Calculations on n-type conduction in monoclinic LaBi$_5$O$_9$ in Cm with r2SCAN + spin-orbit coupling yield a maximum PF/τ at room temperature of 6.1 ×10¹⁰ W/(m K² s), a maximum PF/τ at 600 K of 14 ×10¹⁰ W/(m K² s) and a maximum PF/τ at 900 K of 21 ×10¹⁰ W/(m K² s).
With r2SCAN + spin-orbit coupling, we obtain for holes in orthorhombic LiBaGe$_2$ in Pnma (remark: The undoped crystal's own electrons and holes change the coefficient by 10 μV/K or more up to 10²¹ per cm³ at 300 K, up to 10²¹ at 600 K and up to 10²¹ at 900 K, and the second set's often at heavier doping and lower temperature too. Those values hang on the overlap, and on giving electrons and holes the same relaxation time. r2SCAN can close a real gap. HSE06 gives these bands no gap) a maximum PF/τ at room temperature of 0.014 ×10¹⁰ W/(m K² s), a maximum PF/τ at 600 K of 0.081 ×10¹⁰ W/(m K² s) and a maximum PF/τ at 900 K of 0.34 ×10¹⁰ W/(m K² s).
With HSE06 + spin-orbit coupling, we obtain for n-type conduction in monoclinic ZnScF$_5$ in C2/c a maximum PF/τ at room temperature of 3.5 ×10¹⁰ W/(m K² s), a maximum PF/τ at 600 K of 10 ×10¹⁰ W/(m K² s) and a maximum PF/τ at 900 K of 16 ×10¹⁰ W/(m K² s).
Calculations on n-type conduction in monoclinic V$_2$O$_5$ in Cc with r2SCAN + spin-orbit coupling yield a maximum PF/τ at room temperature of 6.4 ×10¹⁰ W/(m K² s), a maximum PF/τ at 600 K of 16 ×10¹⁰ W/(m K² s) and a maximum PF/τ at 900 K of 21 ×10¹⁰ W/(m K² s).
With r2SCAN + spin-orbit coupling, we obtain for n-type conduction in orthorhombic La$_2$SnO$_2$S$_3$ in Pnma a maximum PF/τ at room temperature of 3.0 ×10¹⁰ W/(m K² s), a maximum PF/τ at 600 K of 11 ×10¹⁰ W/(m K² s) and a maximum PF/τ at 900 K of 18 ×10¹⁰ W/(m K² s).
With r2SCAN + spin-orbit coupling, we obtain for n-type conduction in tetragonal Zn$_2$SiSe$_4$ in I-42m a maximum S²σ/τ at room temperature for abs(S) ≥ 100 μV/K of 2.1 ×10¹⁰ W/(m K² s) and a maximum S²σ/τ at 600 K for abs(S) ≥ 100 μV/K of 5.8 ×10¹⁰ W/(m K² s).
Calculations on holes in tetragonal NdTe$_2$ in P4/nmm with r2SCAN + spin-orbit coupling (remark: The undoped crystal's own electrons and holes change the coefficient by 10 μV/K or more up to 10²⁰ per cm³ at 300 K, up to 10²¹ at 600 K and up to 10²¹ at 900 K, and the second set's often at heavier doping and lower temperature too. Those values, of which some even have their sign reversed, hang on the overlap, and on giving electrons and holes the same relaxation time. r2SCAN can close a real gap) yield a maximum PF/τ at room temperature of 0.032 ×10¹⁰ W/(m K² s), a maximum PF/τ at 600 K of 0.083 ×10¹⁰ W/(m K² s) and a maximum PF/τ at 900 K of 0.047 ×10¹⁰ W/(m K² s).
With r2SCAN + spin-orbit coupling, we obtain for holes in monoclinic Cu$_2$HfTe$_3$ in C2/m (remark: The undoped crystal's own electrons and holes change the coefficient by 10 μV/K or more up to 10¹⁹ per cm³ at 300 K, up to 10¹⁹ at 600 K and up to 10²⁰ at 900 K, and the second set's often at heavier doping and lower temperature too. Those values, of which some even have their sign reversed, hang on the gap, and on giving electrons and holes the same relaxation time. r2SCAN usually makes a gap too narrow. HSE06 gives these bands a gap of 0.41 eV) a maximum S²σ/τ at 600 K for abs(S) ≥ 100 μV/K of 7.3 ×10¹⁰ W/(m K² s) and a maximum S²σ/τ at 900 K for abs(S) ≥ 100 μV/K of 14 ×10¹⁰ W/(m K² s).
With HSE06 + spin-orbit coupling, we obtain for electrons in BaCu2SnSe4 in Ama2 a maximum S²σ/τ at room temperature for abs(S) ≥ 100 μV/K of 6.0 ×10¹⁰ W/(m K² s).
Calculations on n-type conduction in monoclinic Ag$_3$Rh(PO$_4$)$_2$ in C2/m with HSE06 + spin-orbit coupling yield a maximum PF/τ at room temperature of 12 ×10¹⁰ W/(m K² s), a maximum PF/τ at 600 K of 28 ×10¹⁰ W/(m K² s) and a maximum PF/τ at 900 K of 39 ×10¹⁰ W/(m K² s).
Calculations on electrons in Ga5P3Se3 in Pmm2 with r2SCAN + spin-orbit coupling yield a maximum PF/τ at room temperature of 13 ×10¹⁰ W/(m K² s), a maximum PF/τ at 600 K of 42 ×10¹⁰ W/(m K² s) and a maximum PF/τ at 900 K of 77 ×10¹⁰ W/(m K² s).
With HSE06 + spin-orbit coupling, we obtain for electrons in Zr2TiPd4Sb4 in I-42m a maximum PF/τ at room temperature of 13 ×10¹⁰ W/(m K² s), a maximum PF/τ at 600 K of 43 ×10¹⁰ W/(m K² s) and a maximum PF/τ at 900 K of 69 ×10¹⁰ W/(m K² s).
Calculations on holes in tetragonal Ca$_2$SeS in P4/nmm with r2SCAN + spin-orbit coupling yield a maximum PF/τ at room temperature of 5.1 ×10¹⁰ W/(m K² s), a maximum PF/τ at 600 K of 13 ×10¹⁰ W/(m K² s) and a maximum PF/τ at 900 K of 23 ×10¹⁰ W/(m K² s).
Calculations on holes in Zn3MoN4 in Pmn21 with r2SCAN + spin-orbit coupling yield a maximum S²σ/τ at room temperature for abs(S) ≥ 100 μV/K of 5.9 ×10¹⁰ W/(m K² s).
With HSE06 + spin-orbit coupling, we obtain for holes in SrAg2Te2 in P-3m1 a maximum S²σ/τ at room temperature for abs(S) ≥ 100 μV/K of 5.2 ×10¹⁰ W/(m K² s).
Calculations on holes in rhombohedral NaZr$_2$(PO$_4$)$_3$ in R-3c with HSE06 + spin-orbit coupling yield a maximum PF/τ at room temperature of 7.0 ×10¹⁰ W/(m K² s), a maximum PF/τ at 600 K of 12 ×10¹⁰ W/(m K² s) and a maximum PF/τ at 900 K of 13 ×10¹⁰ W/(m K² s).